With scalar-relativistic r2SCAN, we obtain for a pair of neutral Br and La atoms in vacuum (lowest-energy state found, separate α and β spatial orbitals) a net number of unpaired spins at a separation of 0.8 Å of 0.00, a net number of unpaired spins at a separation of 0.9 Å of 0.00, a net number of unpaired spins at a separation of 1 Å of 0.00, a net number of unpaired spins at a separation of 1.1 Å of 0.00, a net number of unpaired spins at a separation of 1.2 Å of 2 and a net number of unpaired spins at a separation of 1.3 Å of 4.

With scalar-relativistic PBE0, we obtain for a single gas-phase pair of neutral Si atoms (lowest-energy state found, separate α and β spatial orbitals) (remark: unlike r2SCAN's) a net number of unpaired spins at a separation of 0.125 Å of 2.

Calculations on an isolated pair of neutral Si and Pb atoms (lowest electronic state found, spin-unrestricted) with scalar-relativistic ωB97M-V (remark: unlike r2SCAN's) yield a net number of unpaired spins at a separation of 0.25 Å of 0.00, a net number of unpaired spins at a separation of 0.35 Å of 0.00, a net number of unpaired spins at a separation of 0.4 Å of 0.00, a net number of unpaired spins at a separation of 0.45 Å of 0.00 and a net number of unpaired spins at a separation of 0.6 Å of 0.00.

With scalar-relativistic r2SCAN, we obtain for a pair of neutral F and Rb atoms in vacuum (lowest-energy state found, separate α and β spatial orbitals) a net number of unpaired spins at a separation of 1.6 Å of 0.00 and a net number of unpaired spins at a separation of 1.8 Å of 0.00.

Calculations on a single gas-phase pair of neutral Ti atoms (lowest-energy state found, separate α and β spatial orbitals) with scalar-relativistic CCSD(T) (remark: less sure, as one determinant describes the pair poorly; unlike r2SCAN's) yield a net number of unpaired spins at a separation of 1.5 Å of 2.

With scalar-relativistic Hartree-Fock, we obtain for an isolated pair of neutral Ne and Lu atoms (lowest electronic state found, spin-unrestricted) (remark: unlike r2SCAN's) a net number of unpaired spins at a separation of 0.7 Å of 3, a net number of unpaired spins at a separation of 0.8 Å of 3 and a net number of unpaired spins at a separation of 0.9 Å of 3.

With scalar-relativistic LDA, we obtain for a pair of neutral Sr and Te atoms in vacuum (lowest-energy state found, separate α and β spatial orbitals) (remark: unlike r2SCAN's) a net number of unpaired spins at a separation of 0.45 Å of 2 and a net number of unpaired spins at a separation of 1.4 Å of 0.00.

Calculations on a pair of neutral As and Bi atoms in vacuum (lowest-energy state found, separate α and β spatial orbitals) with scalar-relativistic r2SCAN (remark: spin-contaminated, so the true ground state's may differ) yield a net number of unpaired spins at a separation of 0.5 Å of 2.

With scalar-relativistic ωB97M-V, we obtain for an isolated pair of neutral Sc and Rb atoms (lowest electronic state found, spin-unrestricted) (remark: unlike r2SCAN's) a net number of unpaired spins at a separation of 0.9 Å of 2, a net number of unpaired spins at a separation of 1.1 Å of 4 and a net number of unpaired spins at a separation of 1.2 Å of 2.

Calculations on an isolated pair of neutral Cl and Se atoms (lowest electronic state found, spin-unrestricted) with scalar-relativistic Hartree-Fock (remark: unlike r2SCAN's) yield a net number of unpaired spins at a separation of 0.3 Å of 1.

With scalar-relativistic r2SCAN, we obtain for a pair of neutral Ge and Y atoms in vacuum (lowest-energy state found, separate α and β spatial orbitals) (remark: spin-contaminated, so the true ground state's may differ) a net number of unpaired spins at a separation of 0.4 Å of 1.

Calculations on a pair of neutral Mn and Ir atoms in vacuum (lowest-energy state found, separate α and β spatial orbitals) with scalar-relativistic Hartree-Fock (remark: unlike r2SCAN's) yield a net number of unpaired spins at a separation of 0.6 Å of 6, a net number of unpaired spins at a separation of 1.5 Å of 4 and a net number of unpaired spins at a separation of 2 Å of 4.

With scalar-relativistic PBE0, we obtain for a pair of neutral Zn and Te atoms in vacuum (lowest-energy state found, separate α and β spatial orbitals) (remark: unlike r2SCAN's) a net number of unpaired spins at a separation of 0.4 Å of 2, a net number of unpaired spins at a separation of 0.45 Å of 2 and a net number of unpaired spins at a separation of 0.6 Å of 0.00.

Calculations on an isolated pair of neutral As and Re atoms (lowest electronic state found, spin-unrestricted) with scalar-relativistic CCSD(T) (remark: unlike r2SCAN's) yield a net number of unpaired spins at a separation of 1.4 Å of 2, a net number of unpaired spins at a separation of 1.5 Å of 2, a net number of unpaired spins at a separation of 1.6 Å of 2 and a net number of unpaired spins at a separation of 1.8 Å of 2.

Calculations on a pair of neutral Pd and In atoms in vacuum (lowest-energy state found, separate α and β spatial orbitals) with scalar-relativistic LDA (remark: unlike r2SCAN's) yield a net number of unpaired spins at a separation of 0.35 Å of 3, a net number of unpaired spins at a separation of 0.45 Å of 1 and a net number of unpaired spins at a separation of 1.2 Å of 1.

Calculations on a pair of neutral Se and Xe atoms in vacuum (lowest-energy state found, separate α and β spatial orbitals) with scalar-relativistic r2SCAN yield a net number of unpaired spins at a separation of 2.4 Å of 0.00, a net number of unpaired spins at a separation of 2.6 Å of 0.00, a net number of unpaired spins at a separation of 2.8 Å of 2, a net number of unpaired spins at a separation of 3 Å of 2, a net number of unpaired spins at a separation of 3.25 Å of 2 and a net number of unpaired spins at a separation of 3.5 Å of 2.

Calculations on a pair of neutral Ru and Hg atoms in vacuum (lowest-energy state found, separate α and β spatial orbitals) with scalar-relativistic Hartree-Fock (remark: unlike r2SCAN's) yield a net number of unpaired spins at a separation of 0.7 Å of 2, a net number of unpaired spins at a separation of 0.8 Å of 2, a net number of unpaired spins at a separation of 1.2 Å of 4, a net number of unpaired spins at a separation of 1.3 Å of 4, a net number of unpaired spins at a separation of 1.6 Å of 4 and a net number of unpaired spins at a separation of 1.8 Å of 4.

With scalar-relativistic Hartree-Fock, we obtain for a pair of neutral Cl and Ca atoms in vacuum (lowest-energy state found, separate α and β spatial orbitals) (remark: unlike r2SCAN's) a net number of unpaired spins at a separation of 0.25 Å of 3, a net number of unpaired spins at a separation of 0.4 Å of 3, a net number of unpaired spins at a separation of 0.45 Å of 3, a net number of unpaired spins at a separation of 0.5 Å of 3, a net number of unpaired spins at a separation of 0.7 Å of 5 and a net number of unpaired spins at a separation of 1.1 Å of 3.

Calculations on a pair of neutral Cd and Ir atoms in vacuum (lowest-energy state found, separate α and β spatial orbitals) with scalar-relativistic r2SCAN yield a net number of unpaired spins at a separation of 2 Å of 1, a net number of unpaired spins at a separation of 2.2 Å of 3 and a net number of unpaired spins at a separation of 2.4 Å of 3.

Calculations on an isolated pair of neutral Ni and Pt atoms (lowest electronic state found, spin-unrestricted) with scalar-relativistic MP2 (remark: unlike r2SCAN's) yield a net number of unpaired spins at a separation of 1.1 Å of 0.00, a net number of unpaired spins at a separation of 1.2 Å of 0.00, a net number of unpaired spins at a separation of 1.3 Å of 0.00 and a net number of unpaired spins at a separation of 1.4 Å of 0.00.

With scalar-relativistic CCSD(T), we obtain for a pair of neutral I and W atoms in vacuum (lowest-energy state found, separate α and β spatial orbitals) (remark: unlike r2SCAN's) a net number of unpaired spins at a separation of 1.8 Å of 3.

Calculations on a pair of neutral Xe and Cs atoms in vacuum (lowest-energy state found, separate α and β spatial orbitals) with scalar-relativistic r2SCAN yield a net number of unpaired spins at a separation of 1.5 Å of 3, a net number of unpaired spins at a separation of 1.6 Å of 3, a net number of unpaired spins at a separation of 1.8 Å of 1, a net number of unpaired spins at a separation of 2 Å of 1, a net number of unpaired spins at a separation of 2.2 Å of 1 and a net number of unpaired spins at a separation of 2.4 Å of 1.

With scalar-relativistic r2SCAN, we obtain for a pair of neutral He and Pt atoms in vacuum (lowest-energy state found, separate α and β spatial orbitals) a net number of unpaired spins at a separation of 1.4 Å of 0.00, a net number of unpaired spins at a separation of 1.5 Å of 0.00, a net number of unpaired spins at a separation of 1.6 Å of 0.00, a net number of unpaired spins at a separation of 1.8 Å of 2, a net number of unpaired spins at a separation of 2 Å of 2 and a net number of unpaired spins at a separation of 2.2 Å of 2.

With scalar-relativistic r2SCAN, we obtain for a pair of neutral Si and K atoms in vacuum (lowest-energy state found, separate α and β spatial orbitals) a net number of unpaired spins at a separation of 0.15 Å of 3, a net number of unpaired spins at a separation of 0.2 Å of 1, a net number of unpaired spins at a separation of 0.25 Å of 1, a net number of unpaired spins at a separation of 0.3 Å of 1, a net number of unpaired spins at a separation of 0.35 Å of 1 and a net number of unpaired spins at a separation of 0.4 Å of 1.